{"formula": "chromium", "case": "(111)-oriented film, about 7 Å thick, with molybdenum in place of the outermost chromium", "xc": "PBEsol", "average nearest-neighbour interatomic distance [Å]": 2.398, "vertical height h between the lowest and highest atoms [Å]": 6.462, "substituent–host nearest-neighbor distance in the film [Å]": 2.408}
{"formula": "Ga₃SbTe₆", "case": "2D sheet", "xc": "PBE", "average nearest-neighbour interatomic distance [Å]": 2.687, "vertical height h between the lowest and highest atoms [Å]": 8.451, "lattice parameter a [Å]": 4.200, "cell length b [Å]": 6.974, "average distance from Ga to its 6 nearest neighbors [Å]": 3.002}
{"formula": "InNi₄Sb(112̄0) surface", "sg": "P6̄m2", "case": "film 6.3 angstroms in thickness", "xc": "LDA", "average nearest-neighbour interatomic distance [Å]": 2.487, "height difference between the highest and lowest nuclei in the film [Å]": 4.808, "shortest interatomic distance d_min [Å]": 2.439}
{"formula": "beta-platinum(II) iodide(110) surface", "case": "film 10.3 angstroms in thickness", "xc": "PBEsol", "average nearest-neighbour interatomic distance [Å]": 2.588, "height difference between the highest and lowest nuclei in the film [Å]": 8.473, "shortest interatomic distance d_min [Å]": 2.529}
{"formula": "α-lead(II) oxide", "case": "2D sheet, N = 5 layers", "xc": "rev-vdW-DF2", "average nearest-neighbour interatomic distance [Å]": 2.339, "vertical height h between the lowest and highest atoms [Å]": 23.07, "mean interlayer d-spacing [Å]": 5.166}
{"formula": "Sn₃Y(111) surface", "sg": "Pm3̄m", "case": "film 5.3 angstroms in thickness", "xc": "LDA", "average nearest-neighbour interatomic distance [Å]": 3.176, "height difference between the highest and lowest nuclei in the film [Å]": 2.779, "shortest interatomic distance d_min [Å]": 3.154}
{"formula": "Cr₂NaS₄(110) surface", "sg": "P2/m", "case": "film 6.0 angstroms in thickness", "xc": "PBE", "average nearest-neighbour interatomic distance [Å]": 2.336, "height difference between the highest and lowest nuclei in the film [Å]": 4.843, "shortest interatomic distance d_min [Å]": 2.252}
{"formula": "PbSiC2", "sg": "R3m", "case": "(11-20) surface, 6.8 Å film", "xc": "PBEsol", "average nearest-neighbour interatomic distance [Å]": 1.837, "height difference between the highest and lowest nuclei in the film [Å]": 6.691, "shortest interatomic distance d_min [Å]": 1.401}
{"formula": "scandium nitride", "case": "(001)-oriented film, about 14 Å thick, with titanium in place of the outermost scandium", "xc": "PBE", "average nearest-neighbour interatomic distance [Å]": 2.118, "vertical height h between the lowest and highest atoms [Å]": 11.05, "substituent–host nearest-neighbor distance in the film [Å]": 1.943}
{"formula": "In₄Cu(110) surface", "sg": "Ccce", "case": "film 8.2 angstroms in thickness", "xc": "PBEsol", "average nearest-neighbour interatomic distance [Å]": 2.581, "height difference between the highest and lowest nuclei in the film [Å]": 6.469, "shortest interatomic distance d_min [Å]": 2.561}
{"formula": "Ga₄Ru₃(001) surface", "sg": "C2/m", "case": "film 9.6 angstroms in thickness", "xc": "PBEsol", "average nearest-neighbour interatomic distance [Å]": 2.470, "height difference between the highest and lowest nuclei in the film [Å]": 7.885, "shortest interatomic distance d_min [Å]": 2.424}
{"formula": "Pt₂SnSSe₅", "sg": "Cm", "case": "2D sheet, N = 2 layers", "xc": "PBE+D3(BJ)", "average nearest-neighbour interatomic distance [Å]": 2.505, "vertical height h between the lowest and highest atoms [Å]": 8.508, "mean interlayer d-spacing [Å]": 5.386}
{"formula": "cristobalite-type germania(100) surface", "sg": "P4₁2₁2", "case": "film 9.9 angstroms in thickness", "xc": "PBEsol", "average nearest-neighbour interatomic distance [Å]": 1.770, "height difference between the highest and lowest nuclei in the film [Å]": 7.250, "shortest interatomic distance d_min [Å]": 1.757}
{"formula": "GaB₂N₃(100) surface", "sg": "Imm2", "case": "film 6.8 angstroms in thickness", "xc": "r2SCAN", "average nearest-neighbour interatomic distance [Å]": 1.583, "height difference between the highest and lowest nuclei in the film [Å]": 5.612, "shortest interatomic distance d_min [Å]": 1.456}
{"formula": "Mg3ZnSe4", "sg": "R-3m", "case": "(11-20) surface, 3.8 Å film", "xc": "PBEsol", "average nearest-neighbour interatomic distance [Å]": 2.460, "height difference between the highest and lowest nuclei in the film [Å]": 3.214, "shortest interatomic distance d_min [Å]": 2.240}
{"formula": "Ga₄Ni₃(110) surface", "sg": "C2/m", "case": "film 10.9 angstroms in thickness", "xc": "PBE", "average nearest-neighbour interatomic distance [Å]": 2.415, "height difference between the highest and lowest nuclei in the film [Å]": 8.795, "shortest interatomic distance d_min [Å]": 2.380}
{"formula": "ZnSiCS", "sg": "R3m", "case": "(11-20) surface, 4.9 Å film", "xc": "PBEsol", "average nearest-neighbour interatomic distance [Å]": 1.948, "height difference between the highest and lowest nuclei in the film [Å]": 4.085, "shortest interatomic distance d_min [Å]": 1.791}
{"formula": "ordered Cd₀.₅Zn₀.₅Te(112̄0) surface", "sg": "P3m1", "case": "film 4.5 angstroms in thickness", "xc": "PBE", "average nearest-neighbour interatomic distance [Å]": 2.641, "height difference between the highest and lowest nuclei in the film [Å]": 2.916, "shortest interatomic distance d_min [Å]": 2.593}
{"formula": "MoWNb(010) surface", "sg": "Fmm2", "case": "film 9.1 angstroms in thickness", "xc": "PBE", "average nearest-neighbour interatomic distance [Å]": 2.724, "height difference between the highest and lowest nuclei in the film [Å]": 6.868, "shortest interatomic distance d_min [Å]": 2.692}
{"formula": "HfZrSi2", "sg": "Pmn21", "case": "(100) surface, 5.6 Å film", "xc": "PBEsol", "average nearest-neighbour interatomic distance [Å]": 2.530, "height difference between the highest and lowest nuclei in the film [Å]": 3.961, "shortest interatomic distance d_min [Å]": 2.408}
{"formula": "Si3CGe2", "sg": "P3m1", "case": "(11-20) surface, 5.4 Å film", "xc": "PBEsol", "average nearest-neighbour interatomic distance [Å]": 2.156, "height difference between the highest and lowest nuclei in the film [Å]": 4.745, "shortest interatomic distance d_min [Å]": 1.824}
{"formula": "half-Heusler FeTiSb(110) surface", "case": "film 4.2 angstroms in thickness", "xc": "PBEsol", "average nearest-neighbour interatomic distance [Å]": 2.200, "height difference between the highest and lowest nuclei in the film [Å]": 2.541, "shortest interatomic distance d_min [Å]": 2.036}
{"formula": "ReWSe₄", "sg": "Cm", "case": "2D sheet, number of layers: 1", "xc": "PBE+D3(BJ)", "average nearest-neighbour interatomic distance [Å]": 2.520, "vertical height h between the lowest and highest atoms [Å]": 3.638, "lattice parameter a [Å]": 3.204, "cell length b [Å]": 5.732}
{"formula": "CaSrPBr(110) surface", "sg": "P4/mmm", "case": "film 12.3 angstroms in thickness", "xc": "PBEsol", "average nearest-neighbour interatomic distance [Å]": 2.923, "height difference between the highest and lowest nuclei in the film [Å]": 9.368, "shortest interatomic distance d_min [Å]": 2.922}
{"formula": "sphalerite-type cadmium selenide(110) surface", "case": "film 8.8 angstroms in thickness", "xc": "PBE", "average nearest-neighbour interatomic distance [Å]": 2.630, "height difference between the highest and lowest nuclei in the film [Å]": 6.990, "shortest interatomic distance d_min [Å]": 2.622}
{"formula": "ordered Mg₀.₆Zn₀.₄O(100) surface", "sg": "C2/m", "case": "film 13.1 angstroms in thickness", "xc": "PBE", "average nearest-neighbour interatomic distance [Å]": 2.032, "height difference between the highest and lowest nuclei in the film [Å]": 11.96, "shortest interatomic distance d_min [Å]": 1.908}
{"formula": "AlZnV₂(110) surface", "sg": "P4/mmm", "case": "film 5.5 angstroms in thickness", "xc": "PBEsol", "average nearest-neighbour interatomic distance [Å]": 2.545, "height difference between the highest and lowest nuclei in the film [Å]": 3.929, "shortest interatomic distance d_min [Å]": 2.474}
{"formula": "HfZrS4", "sg": "C2/m", "case": "sheet, 1 layer", "xc": "PBE+D3(BJ)", "average nearest-neighbour interatomic distance [Å]": 2.546, "vertical height h between the lowest and highest atoms [Å]": 2.933, "lattice parameter a [Å]": 3.632, "cell length b [Å]": 12.56}
{"formula": "Al₂RhLi(110) surface", "sg": "Fm3̄m", "case": "film 6.4 angstroms in thickness", "xc": "PBEsol", "average nearest-neighbour interatomic distance [Å]": 2.542, "height difference between the highest and lowest nuclei in the film [Å]": 5.345, "shortest interatomic distance d_min [Å]": 2.496}
{"formula": "corundum-type indium(III) oxide(0001) surface", "case": "film 14.5 angstroms in thickness", "xc": "PBEsol", "average nearest-neighbour interatomic distance [Å]": 2.090, "height difference between the highest and lowest nuclei in the film [Å]": 12.31, "shortest interatomic distance d_min [Å]": 1.984}
{"formula": "Cd2PCl", "sg": "P3m1", "case": "(11-20) surface, 6.5 Å film", "xc": "PBEsol", "average nearest-neighbour interatomic distance [Å]": 2.481, "height difference between the highest and lowest nuclei in the film [Å]": 4.878, "shortest interatomic distance d_min [Å]": 2.414}
{"formula": "ordered Cs₀.₅Rb₀.₅CuO₂(010) surface", "sg": "Amm2", "case": "film 7.6 angstroms in thickness", "xc": "PBEsol", "average nearest-neighbour interatomic distance [Å]": 2.055, "height difference between the highest and lowest nuclei in the film [Å]": 5.178, "shortest interatomic distance d_min [Å]": 1.823}